| Compound | Space group | Theory | Result | expt. |
|---|---|---|---|---|
| tetradymite-type Hf<sub>2</sub>PTe<sub>2</sub> | - | r2SCAN+rVV10 | average Bader charge of Hf 1.75 e; average Bader charge of P -1.88 e; average Bader charge of Te -0.81 e | - |
| Ca<sub>3</sub>Mg<sub>3</sub>Ga<sub>8</sub> | Immm, #71 | r2SCAN meta-GGA | resistivity × MFP, worst axis 36.4 ×10⁻¹⁶ Ω m² | - |
| YRh2B | P6222 | r2SCAN meta-GGA | C11 242 GPa; C12 128 GPa; C13 141 GPa; C33 231 GPa; C44 44.8 GPa | - |
| AcCuIrO<sub>5</sub> | P-1, #2 | r2SCAN+U | average Bader charge of Cu 1.12 e; average Bader charge of Ac 2.36 e; average Bader charge of Ir 2.04 e; average Bader charge of O -1.10 e | - |
| Cs<sub>2</sub>NaNdF<sub>6</sub> | Fm-3m, #225 | r2SCAN shifted to the HSE06 gap | threshold energy for direct absorption of 10 per micrometer 9.66 eV; optical absorption coefficient for vertical transitions at a wavelength of 589 nm 0.00 per μm; ideal PCE at 0.5 μm absorber thickness (direct transitions only) 0.0 % | - |
| RhPt<sub>3</sub>Ge<sub>4</sub> | Pm, #6 | r2SCAN meta-GGA | real relative permittivity (n² − k²) at 633 nm 10; absorptive part ε<sub>2</sub> of the complex permittivity for 633 nm light 19 | - |
| erbium orthoferrite | Pnma, #62 | r2SCAN meta-GGA | T<sub>N</sub> (without 4f moments) 610 K; T<sub>MF</sub> (4f moments excluded) 831 K; paramagnetic Curie temperature θ<sub>p</sub> with 4f moments omitted -777 K; energy span of the magnon dispersion 95 meV; speed of the fastest magnons 33 km s⁻¹ | - |
| AgAu<sub>4</sub>Zn<sub>4</sub> | I4/m, #87 | r2SCAN meta-GGA | R(450 nm) 67 %; R(550 nm) 73 %; R(633 nm) 75 %; R(650 nm) 77 % | - |
| ZnPaMo<sub>2</sub>O<sub>8</sub> | I-4, #82 | HSE06 hybrid DFT | theoretical minimum direct band gap 1.63 eV | - |
| pyrite-type iron diselenide | - | r2SCAN meta-GGA | B/G 1.15; compressional wave velocity 6.02 km s⁻¹; transverse sound velocity 3.83 km s⁻¹; average sound velocity 4.21 km s⁻¹; Θ<sub>D</sub> 497 K; minimum lattice thermal conductivity 1.2 W m⁻¹ K⁻¹ | FeSe2 (Pnnm): Debye temperature = 366 K (calorimetric, near 0 K, from T^3 law) |
| Sc6O5 | C2/m | r2SCAN meta-GGA | real relative permittivity (n² − k²) at 633 nm -12; absorptive part ε<sub>2</sub> of the complex permittivity for 633 nm light 7.8 | - |
| Rb<sub>2</sub>MnNp<sub>2</sub>S<sub>6</sub> | C2/m, #12 | r2SCAN+rVV10 shifted to the HSE06 gap | theoretical E<sub>onset</sub> − E<sub>g</sub> 0.04 eV; threshold energy for direct absorption of 10 per micrometer 2.38 eV; optical absorption coefficient for vertical transitions at a wavelength of 589 nm 0.00 per μm; ideal PCE at 0.5 μm absorber thickness (direct transitions only) 17.9 % | - |
| YMgZn<sub>2</sub>Ga<sub>2</sub> | P-3m1, #164 | r2SCAN meta-GGA | Y-site V<sub>zz</sub> 0.58 ×10²¹ V/m²; EFG asymmetry (Y) 0.00; Mg-site V<sub>zz</sub> -0.41 ×10²¹ V/m²; EFG asymmetry (Mg) 0.00; magnitude of C<sub>Q</sub>(Mg) 1.97 MHz; highest ν<sub>NQR</sub>(Mg) 0.590 MHz | - |
| La2Pt2Zn3 | C2/m | r2SCAN meta-GGA | La-site V<sub>zz</sub> -10.7 ×10²¹ V/m²; EFG asymmetry (La) 0.68; magnitude of C<sub>Q</sub>(La) 53.3 MHz; highest ν<sub>NQR</sub>(La) 10.9 MHz | - |
| Li<sub>3</sub>CmSb<sub>2</sub> | P-3m1, #164 | r2SCAN meta-GGA | cell volume per atom 21.9 Å³ per atom | - |
| TiPd<sub>6</sub>Au<sub>2</sub> | C2/m, #12 | r2SCAN meta-GGA | Ti–Pd nearest-neighbor distance 2.69 Å; Pd–Au nearest-neighbor distance 2.73 Å; smallest palladium–palladium separation d<sub>min</sub> 2.73 Å | - |
| SrV3O8 | C2/m | r2SCAN+U shifted to the HSE06 gap | n at 589 nm along the indicatrix axis 8° from the crystallographic c axis 2.09; RI at 589 nm (along b) 2.14; refractive index at 589 nm nearly parallel to a* 2.17 | - |
| cubic perovskite barium germanate | - | r2SCAN meta-GGA | absorptive part of the interband relative permittivity at 0.5 eV 2.4; absorptive part of the interband relative permittivity at 0.75 eV 2.1; absorptive part of the interband relative permittivity at 1 eV 1.8; absorptive part of the interband relative permittivity at 1.25 eV 1.5; absorptive part of the interband relative permittivity at 1.5 eV 1.4; absorptive part of the interband relative permittivity at 2 eV 1.1 | - |
| Sc<sub>4</sub>Cu<sub>2</sub>ZnGa | R-3m, #166 | r2SCAN meta-GGA | Cu-site V<sub>zz</sub> 0.17 ×10²¹ V/m²; EFG asymmetry (Cu) 0.00; magnitude of C<sub>Q</sub>(Cu) 0.895 MHz; highest ν<sub>NQR</sub>(Cu) 0.447 MHz; Zn-site V<sub>zz</sub> -0.06 ×10²¹ V/m²; EFG asymmetry (Zn) 0.00 | - |
| Cu<sub>2</sub>MnSbO<sub>4</sub> | P-3m1, #164 | r2SCAN+U | Cu 3d orbital occupancy per atom 9.5; barycentre of the filled part of the Cu 3d band referenced to the Fermi energy -1.89 eV; Mn 3d orbital occupancy per atom 5.0; barycentre of the filled part of the Mn 3d band referenced to the Fermi energy -3.89 eV; Sb 5s orbital occupancy per atom 1.8; barycentre of the filled part of the Sb 5s band referenced to the Fermi energy -7.57 eV | - |
| La<sub>2</sub>CuN<sub>2</sub>F<sub>2</sub> | I4/mmm, #139 | r2SCAN meta-GGA | wavelength of the dip in reflectivity 550 nm; reflectance at the dip minimum 12 % | - |
| La2Ir3ZnSn4 | P-4m2 | r2SCAN meta-GGA | CIE L* 75; CIELAB a* 0.00; CIE b* 9; chroma in the CIE L*a*b* colour space 9 | - |
| La<sub>2</sub>Rh<sub>4</sub>BiSb<sub>3</sub> | P-4m2, #115 | r2SCAN meta-GGA | Rh–Sb nearest-neighbor distance 2.57 Å; Rh–Bi nearest-neighbor distance 2.67 Å; La–Rh nearest-neighbor distance 3.44 Å | - |
| Y<sub>2</sub>Ga<sub>5</sub> | C2/m, #12 | r2SCAN meta-GGA | C44 64.3 GPa; C55 60.5 GPa; C66 52.3 GPa; C15 14.5 GPa; C25 0.5 GPa; C35 7.1 GPa | - |